Compound & Symmetry & System & Theory & Remark & M_tot per cell [Bohr magnetons] & max. atomic spin moment ms [Bohr magnetons] \\
\hline
InAl3P2As2 & P-4m2, no. 115 & Si at the Al position (next to 2 As and 2 P), sublattice concentration 1/12 & DFT (PBEsol) & doubtful & 0.322 & 0.040 \\
Hf3SnSSe7 & P3m1 & neutral Se vacancy (site 5 of 7), 36-atom cell & r²SCAN+rVV10 & doubtful: the moment doesn't fit the electron count, so bands are partly filled on this k-mesh & 1.546 & 0.243 \\
Ag2MnGeS4 & I-4, no. 82 & neutral Cu interstitial defect, simulation box of 32 atoms & DFT (PBEsol) & doubtful & 0.333 & 3.909 \\
K2Ca2SbBi & P4mm & Te substituting for Bi, 1 in 4 & r²SCAN+D3(BJ)-ATM & doubtful: the moment doesn't fit the electron count, so bands are partly filled on this k-mesh & 0.758 & 0.039 \\
CoC6N6H8O2 & C2/m, no. 12 & neutral N vacancy defect (next to 1 C), simulation box of 46 atoms & vdW-DF2 & - & 4.998 & 2.596 \\
TiSn3S8 & P-3m1, no. 164 & Br at the S position (site 3 of 4), sublattice concentration 1/24 & TASK & doubtful: the moment doesn't fit the electron count, so bands are partly filled on this k-mesh & 0.625 & 0.091 \\
Cs4KLiFe2F12 & R-3m & Ti substituting for Fe, 1 in 4 & DFT (PBEsol) & - & 14 & 3.935 \\
Ba3GeO5 & P-43m & In substituting for Ge, 1 in 4 & rMS-RPBEl & - & 1 & 0.200 \\